| Compound | Symmetry | Method | Formation energy [eV atom⁻¹] |
|---|---|---|---|
| CsIr2P2 | #139 | GGA-PBE | -0.66 |
| ScMn4Al8 | #139 | r²SCAN | -0.34 |